First-principles data

r2SCAN linear response, mean field run on Ru2Ba2O7 [C2], transition: Néel finished: mean-field T_N from linear-response exchange constants = 656 K
DFT-r2SCAN run on Na2OsSbO6 [P21/c] finished: V/N = 11.1 Å³/atom
r2SCAN+rVV10 run on Mn3Ca2O8 [C2/m] finished: net magnetic moment μ = 0.00 μB/atom
DD-r2SCANH with spin-orbit coupling run on CaZnOS [P63mc] finished: lowest direct band-to-band transition energy minus band gap in DD-r2SCANH = 0.00 eV
DFT-r2SCAN run on VNi2NaS4 [P-42m] finished: crystallographic density D_x = 2.95 g/cm^3, decomposition energy ΔE_d (compound minus competing phases) = 43 meV/atom, atomization energy per atom = 4.22 eV per atom, density of states at the Fermi level = 0.30 per eV per atom
DFT-PBE run on GdNiAu [Imm2] finished: largest site-resolved magnetic moment = 6.96 μ_B, saturation magnetisation μ_0M_s = 0.00 T, spin polarization ratio at the Fermi energy (absolute value) = 0.0 %, energy by which FM order is favored over the best competing order = -3 meV per magnetic atom
DFT-HSE06 run on Li3BiS4 [I-42m] finished: calculated direct band gap = 2.18 eV, crystallographic density D_x = 3.32 g/cm^3, decomposition energy ΔE_d (compound minus competing phases) = 127 meV/atom
r2SCAN+U+rVV10 run on CoF2·2H2O [Imm2] finished: V/N = 7.8 Å³/atom
DFT-HSE06 run on SnHgAg2Te4 [I-4] finished: calculated direct band gap = 0.50 eV
DFT-r2SCAN run on ScK3O2I2 [P-1] finished: V/N = 31.1 Å³/atom
DFT-HSE06 run on C3N4 [P1] finished: calculated direct band gap = 2.95 eV
a learned potential run on Cs2Co2O5 [I213] finished: energy difference E_alt − E_crystal for the most stable alternative structure found by a search (both relaxed solely with a machine-learning potential) = -72 meV/atom
DFT-r2SCAN run on Co4Mn2NbSi [P4/mmm] finished: density of states at the Fermi level = 0.26 per eV per atom
DFT-r2SCAN run on TiNaF5 [I212121] finished: ΔE_f = -3.50 eV per atom
DFT-r2SCAN run on MnMgGe [P4/nmm] finished: bulk modulus K = 68 GPa
DFT-r2SCAN run on MnBaH3 [Pm-3m] finished: crystallographic density D_x = 4.92 g/cm^3, decomposition energy ΔE_d (compound minus competing phases) = 166 meV/atom, atomization energy per atom = 2.73 eV per atom, density of states at the Fermi level = 0.63 per eV per atom